compound	symmetry	system	method	remark	result
Nb3GeO8	P4/mmm, No. 123	-	PBE+U	without LO-TO splitting	highest optical phonon frequency at Γ 620 cm^-1
SnSi2	I4/mmm, No. 139	-	LDA	-	formation energy 0.32 eV atom⁻¹
ordered InP0.5As0.5	P-4m2, No. 115	-	PBE	-	lowest optical phonon frequency at Γ (imaginary shown as negative) 69.05 cm^-1
HfMoN2	P-3m1, No. 164	-4.5% equibiaxial strain in (0001)	PBEsol	-	electronic density of states near the Fermi level (within about 0.2 eV) 0.219 states/eV per atom; average Fermi velocity 4.113 10⁵ m/s
Ba2NbSnO6	P4/mmm	-	PBEsol	-	mean atomic volume 14.3 Å^3/atom
In5Al3P7As	Cm, No. 8	+1.5% equibiaxial strain in (001)	PBE0@PBE	-	calculated E_g (direct) 2.594 eV
W2S3Se	P3m1	+1% biaxial strain in the (0001) plane, other dimensions held	GFN1-xTB (tight binding)	-	calculated E_g (direct) 1.548 eV
W2Re2SSe7	Pm, No. 6	under uniaxial strain of +2.4% in the [100] direction	rVV10	-	electronic density of states near the Fermi level (within about 0.4 eV) 0.389 states/eV per atom; energy difference ΔE with respect to the unstrained lattice 4.160 meV per atom; uniaxial stress (+ tensile, − compressive) 2.712 GPa
Sc2AgGeN4	P-6m2, No. 187	applied [0001]–[11-20] shear of +2.25%	PBEsol	doubtful	electronic density of states near the Fermi level (within about 0.2 eV) 0.202 states/eV per atom
ordered Hf0.5Ti1.5N	Amm2, No. 38	+1% equibiaxial strain in (010)	PET-OMAD-S (machine-learned potential)	-	mean atomic volume 13.0 Å^3/atom
4H-C	-	-	non-SCC DFTB (tight binding)	-	total energy with respect to the diamond structure 12.71 meV per atom
Al2NP	P3m1, No. 156	-3% equibiaxial strain in (0001)	optB88-vdW	-	mean atomic volume 14.6 Å^3/atom